AlH(CH3)2I adsorbed on Al/Sc-terminated Al3Sc(111) | rev-vdW-DF2 (remark: some starts fell apart, so it may be short-lived) | minimum adsorbate–surface Al–Sc distance 3.44 Å | minimum adsorbate–surface H–Al distance 1.89 Å | minimum adsorbate–surface H–Sc distance 2.10 Å | minimum adsorbate–surface I–Sc distance 3.02 Å | intramolecular Al–C bond length of the adsorbed species 1.96 Å | intramolecular Al–H bond length of the adsorbed species 1.81 Å